- inward F diffusion at Mo(100), 1.3 fluorine atoms nm⁻², surface to subsurface (depth ≤ 2.15 Å), most stable site in each region: rev-vdW-DF2 + harmonic transition-state theory (remark: not checked against measurements) log₁₀(k/s⁻¹) at 200 °C -47.2, log₁₀(k/s⁻¹) at 300 °C -36.9, log₁₀(k/s⁻¹) at 400 °C -29.6
- tetragonal GeO$_2$, substitutional Ni impurity at the Ge site, overall spin moment 1 μB when the defect charge is -1, 2 μB when it is -2: DD-r2SCAN (remark: a lower electronic state was found; such values missed their lab check) vertical emission energy for recombination of a conduction band electron with the defect in charge state -1 1.43 eV, vertical electron photoionization energy of the defect in charge state -2 3.64 eV, vertical PL energy, valence band hole captured by the defect at q = -2 1.36 eV, vertical valence-band-to-defect transition energy, initial charge -1 3.57 eV
- clean α-Al$_2$O$_3$(1$\bar{1}$02) surface, surface O atom (bonded to 3 Al, and to C of the adsorbate; 0.2 Å above the adsorbate-free surface's top heavy atom) beside intact adsorbed acetic acid, adsorption density 0.82 nm⁻²: r2SCAN ΔSCF on r2SCAN+rVV10 geometries (remark: at best metastable, as a reacted form is lower) E$_B$(O 1s) (adsorbate-free surface E$_{vac}$ = 0, calibrated to one experimental line) 537.33 eV, O 1s CLS relative to the substrate component 1.31 eV, O 1s BE shift from the substrate line (initial-state part only) 1.35 eV, final-state (screening) contribution to the O 1s binding energy shift from the substrate line -0.04 eV
- diamond cubic Si, Zn–S complex (Zn$_{Si}$–S$_{Si}$), lowest-energy configuration for each charge state: DFT-HSE06 (+1/0) charge transition level above the VBM at -1.5% hydrostatic volume change 0.026 eV, (+1/0) charge transition level above the VBM at +1.5% hydrostatic volume change 0.046 eV, E$_v$-referenced +1/0 charge-state transition energy at -2% biaxial strain in the (001) plane, most favourable orientation 0.020 eV, defect level E(+1/0) − E$_v$ in the most stable orientation, uniaxially stressed along [110] to -1% strain 0.018 eV, defect level E(+1/0) − E$_v$ in the most stable orientation, uniaxially stressed along [110] to +1% strain 0.028 eV
- amorphous In-Ga-Zn oxide (In:Ga:Zn = 5:1:6), O atom (bonded to 4 Zn; 3.23 Å from the defect) at an O vacancy (charge +2; the missing O was bonded to 2 In and 2 Zn; nearest metals Zn at 2.1 Å, In at 2.2 Å, In at 2.6 Å, Zn at 2.8 Å and Zn at 3.1 Å): HSE06 on r2SCAN geometries (remark: such values missed their lab check; a learned potential made the glass; the sign means little, as η is near 1) oxygen-17 quadrupolar coupling C_Q -3.40 MHz
- ceria (CeO$_2$) [Fm$\bar{3}$m], substitutional Pt impurity at the Ce site: G0W0@r2SCAN + r2SCAN relaxation energies (remark: spin-orbit coupling matters here, and is left out; less sure for a partly filled d or f shell; r2SCAN misplaces the host's 4f levels; the host's gap may be too narrow; not converged with the cell's size; not checked against measurements) transition level ε(2+/3+) measured from the VBM 0.69 eV
- Ir(111) with fcc-site O at one-quarter-monolayer coverage in a (2×2) arrangement, band of the skeletal bend at CH bonded to two C and Ir (the 4th highest in wavenumber of 4 such; 2 modes per cell) at the reacting site after the step RuCp2 → Ru(C5H5)* + C5H5*, simulation cell of 1.0 nm²: r2SCAN+rVV10 (remark: the product may have lower forms) weight of the assigned motion in the band 52 %
- thermal atomic layer deposition of ruthenium from Ru(2,4-dimethylpentadienyl)2 and O$_2$ on the Ru(10$\bar{1}$1) surface, doses: 10 Pa for 2 s then 100 Pa for 10 s, with 5 s purges, dmpd: 2,4-dimethylpentadienyl: a mean-field microkinetic model on RPBE//rev-vdW-DF2 (worse than guessing on published processes) (remark: this model missed its lab check; the model has no sink for the precursor's carbon, so any that stays limits growth; saturation is unsure, as dense layers rebuild the surface; etching; that may be false, as this functional puts deposition too far uphill) net per-cycle Ru growth at 300 °C -0.25 atoms/nm²
- H adsorbed on clean GaAs(110), coverage 11.8 nm⁻², reaction 1/2 H2(g) → H(surface), cell area 1.35 nm²: RPBE//r2SCAN+rVV10 (remark: r2SCAN+rVV10 missed its lab check on metals; a rebuilt layer, which a real surface needn't reach) mean energy of reaction for building up this coverage from zero 0.11 eV, mean energy of reaction for raising the coverage from 8.9 per nm² to this value 0.43 eV
- amorphous In-Ga-Zn oxide (In:Ga:Zn = 1:3:6), Zn atom (neighbours O at 1.93, 1.99 and 2.00 Å; H at 1.65 Å; nearest metal Zn at 2.84 Å; 1.65 Å from the defect) at an O vacancy holding one H (charge -1; as H on metal; the missing O was bonded to 1 In, 1 Ga and 2 Zn; nearest metals Zn at 1.9 Å, Zn at 2.0 Å, Ga at 2.0 Å, In at 2.2 Å and Zn at 2.8 Å): DFT-r2SCAN (remark: not checked against measurements; a learned potential made the glass; it may ionize in a larger cell; metals trap two of the electrons, and in HSE06 such forms are almost never as stable as charge +1; without the cell's charged background, about 0.2 eV higher per unit of positive charge; with the core hole its sign may differ) initial-state Zn 1s core-level shift (CLS) from the mean Zn binding energy in the defect-free film 0.61 eV, Zn 1s BE shift (initial state only, same atom, defective minus pristine) 0.66 eV
- the reaction SiHCl3* → SiCl3* + H* on Si-terminated Mo3Si(110) precovered with 14.8 F per nm², 1.35 nm² cell: RPBE//rev-vdW-DF2 (remark: not checked against measurements; the surface itself rearranges; the layer rearranges into a lower form than its reference; the layer rearranges into a higher form than its reference, and a lower one may exist; the layer has a lower arrangement that the search missed; may include a further rebuilding of the surface) reaction energy relative to isolated adsorbed species, without coadsorbate interactions 1.27 eV
- H interstitial in an amorphous In-W mixed oxide (In:W = 14:1 by moles of metal), per-site values, averaged: DFT-r2SCAN (remark: a learned potential made the glass; probably too shallow; leaves out levels buried in the valence band, so may be too shallow) ε$_{occ}$(H) − E$_{CBM}$, q = -1 -1.07 eV
- interstitial oxygen in amorphous indium gallium zinc oxide (In:Ga:Zn = 3:2:1), where the defect of charge 0 is a peroxide species, first O coordinated to Ga at 1.88 Å and In at 2.26 Å, second to In at 2.10 and 2.24 Å: HSE06 (relaxed in HSE06) (remark: a learned potential made the glass; not checked against measurements, and a related check on crystals missed; one site in one model) transition level ε(-/0) measured down from the CBM 0.32 eV, transition level ε(2-/-) measured down from the CBM 1.48 eV, transition level ε(2-/0) measured from the VBM 1.58 eV, transition level ε(-/0) measured from the VBM 2.16 eV, transition level ε(2-/-) measured from the VBM 1.01 eV
- elementary step SiCl$_2$N(C(CH$_3$)(NCH$_3$))(CH$_3$)* → SiClN(C(CH$_3$)(NCH$_3$))(CH$_3$)* + Cl* on CoSi$_2$(110) with mixed Co/Si termination: harmonic transition-state theory on r2SCAN+rVV10//rev-vdW-DF2 (remark: the same calculation in rev-vdW-DF2 missed its lab check on barriers) 200 °C forward rate constant, log10(k/s⁻¹) 8.2, 300 °C forward rate constant, log10(k/s⁻¹) 9.0, 400 °C forward rate constant, log10(k/s⁻¹) 9.7, log10(k$_{rev}$/s⁻¹) at 300 °C, per site at unit coverages 9.3
- NbP [I4$_1$md], self-supporting film (orientation (112), thickness 1.75 nm), [11$\bar{1}$] transport at 300 K, 16 atomic planes, top and bottom surfaces differ, upper one terminated by Nb: DFT-r2SCAN (remark: not checked against measurements; magnetic here, unlike the bulk, perhaps spuriously; functionals differ widely on its moments) ballistic conductance per unit width 3.00 G₀/nm, G$_{ballistic}$/A 0.133 ×10¹⁵ S/m², ballistic G/A as a fraction of the bulk value 3.75, CRTA conductivity divided by the bulk value at identical τ 1.91, percentage of ballistic conductance carried by majority-spin electrons 62 %
- Si(OEt)4 adsorbed on hydroxylated wurtzite ZnO(0001), with 5.6 bridging OH per nm², 0.92 intact molecules per nm²: rev-vdW-DF2//r2SCAN+rVV10 (remark: not checked against measurements; the slab has an unscreened polarization field; a bond of the surface opens) adsorption energy, defined as E(adsorbate/surface) − E(surface) − E(free adsorbate) -1.73 eV
- slab model of the antipolar orthorhombic Pbca HfO$_2$ (001) surface (free-standing, 6 cation layers), Miller indices referred to the 10.0 × 5.2 × 5.0 Å cell, unpassivated, 1 Ti_Hf per 52 Å² surface cell, dopants in the second cation layer: PBEsol on r2SCAN+rVV10 geometries (remark: not checked against measurements) doping reaction energy (reactant: rutile TiO$_2$, by-product: monoclinic HfO$_2$) 0.254 eV per Ti, change in vacuum-level offset upon doping (face nearer the dopants minus far face) -0.19 eV
- (0001)-oriented hexagonal La$_2$O$_3$ with a hydroxylated surface carrying 10.0 OH sites per nm², surface O atom (bonded to H and 2 La, and to Hf of the adsorbate; donating an H bond to O; 0.1 Å above the adsorbate-free surface's top heavy atom) beside the adsorbed product of the step O-H* + Hf(NEtMe)4 → O-Hf(NEtMe)3* + HNEtMe, adsorption density 0.83 nm⁻²: r2SCAN ΔSCF on r2SCAN+rVV10 geometries (remark: its lab check passed, but had no case like this; one of several forms of this termination; the surface is metastable, as it has a lower form; the substrate's O line converged slowly; the product may have lower forms) O 1s BE shift from the substrate line (initial-state part only) 1.42 eV
- a shorted capacitor of polar (Pca21) Hf0.5Zr0.5O2 (111) between Pt(111) electrodes, 6 cation planes thick, ordered alloy, fcc Pt strained to fit the film, abrupt single-domain model, polarization counted from cubic fluorite, with Al in place of all the outermost cations and 1/2 O removed for each outermost cation at its top interface: r2SCAN+rVV10 (remark: not checked against measurements; an electrode reconstructed; an energy is sensitive to the k-mesh) E$_{up}$ − E$_{down}$ per unit area 0.13 J m⁻²
- Cu_Al at the NiAl(110)//Ru(0001) CSL interface, Γ = 1/0.93 atoms/nm², 8:15 interface supercell, twisted by 30°, Ru lattice strained -0.2% and -2.2%: DFT-r2SCAN (remark: not checked against measurements; an idealized interface, with no sites tried inside the Ru; the conductor would break within itself first) fracture-surface segregation energy of a substitutional solute relative to bulk NiAl, solute on the NiAl side (negative if bound) 0.10 eV
- gaseous Mo(OSi(OSiH3)3)(CH3)Cl4: ωB97X-D3(BJ) dipole moment 3.14 D
- O vacancy near the interface of orthorhombic Hf$_{0.5}$Zr$_{0.5}$O$_2$(100) on amorphous Al$_2$O$_3$, 3-coordinated site (all Al) in amorphous Al$_2$O$_3$, 3.9 Å away from interface 2: DFT-r2SCAN (remark: one site in one model; shallow levels aren't counted; a nearby site is lower; a lower state of another sort isn't counted; includes a wider rearrangement of the stack; a lower structure may be missing) favoured charge state with the Fermi level at the valence band edge of orthorhombic Hf$_{0.5}$Zr$_{0.5}$O$_2$ 2 e, lowest-energy charge state with the Fermi level at the conduction-band minimum of orthorhombic Hf$_{0.5}$Zr$_{0.5}$O$_2$ 0.00 e
- pristine ($\bar{1}$11) facet of m-HfO$_2$, Br atom (in Br3Si; bonded to Si, and to Hf of the surface; one of 2 alike) of reacted SiBr4 (split into Br3Si (on Hf and O) and Br (on Hf)), adsorption density 0.76 nm⁻²: r2SCAN ΔSCF on r2SCAN+rVV10 geometries (remark: its lab check passed, but had no case like this; other products may be lower) E$_B$(Br 3d5/2) (adsorbate-free surface E$_{vac}$ = 0, calibrated to one experimental line) 75.90 eV
- amorphous Al2O3 on amorphous SiO2, O atom (bonded to 1 O at 1.48 Å and 2 Al at 1.86 to 2.08 Å; 2.8 Å from the defect's centre; 0.5 Å into the amorphous Al2O3 from the interface) at interstitial O (charge 0; 0.4 Å into the amorphous SiO2 from the interface) in a stack: DFT-HSE06 (remark: one small model of the interface; includes a wider rearrangement of the stack; atoms move off their sites; a lower structure may be missing) ground-state IAO charge of O -0.45 e